Computed values

| Formula | System | Method | Remark | E_form from bulk monoclinic P21/c and free molecular H2O at 0 K [meV per cation] |
|---|---|---|---|---|
| T-phase (P42/nmc) Hf0.5Zr0.5O2 (101) film with 2 layers of metal ions and vacuum on both sides | indices based on a 3.6 × 3.6 × 5.2 Å unit cell, layered Hf/Zr ordering, 4 adsorbed H2O per face, 45 Å² surface cell | PBEsol on r2SCAN+rVV10 geometries | not checked against measurements; it may have no barrier to the lower form; only metastable | -151.1 |
| T-phase (P42/nmc) ZrO2 (001) film with 2 layers of metal ions and vacuum on both sides | H2O adsorbed on both surfaces at 2 per 26 Å² each, indexed to lattice parameters 3.6, 3.6 and 5.2 Å | r2SCAN on r2SCAN+rVV10 geometries | not checked against measurements; it may have no barrier to the lower form; only metastable | 59.0 |